HSE predicts that Pb2HfO6 [P4_2/mnm] has a calculated VBM–CBM gap of 2.18 eV.